LaGaTeSe (Pm), 2 + 2 superlattice
functional: TPSS
remark: doubtful
effective mass of electrons: 0.59 mₑ